Calculated properties

With r2SCAN meta-GGA, we obtain for Al4IrNi2Pd (R-3m) a hyperbolic bandwidth of 0.00 eV and an average imaginary part of the interband relative permittivity (800–2500 nm) of 41.

With r2SCAN meta-GGA, we obtain for Zn2Ga4Al5 (P-1) a hyperbolic bandwidth of 0.00 eV and an average imaginary part of the interband relative permittivity (800–2500 nm) of 117.

With r2SCAN meta-GGA, we obtain for In5Ru2Sc4 (P2/m) a hyperbolic bandwidth of 0.00 eV and an average imaginary part of the interband relative permittivity (800–2500 nm) of 42.

With r2SCAN+rVV10, we obtain for Se5SnY5 (C2/m) a hyperbolic bandwidth of 0.00 eV and an average imaginary part of the interband relative permittivity (800–2500 nm) of 3.0.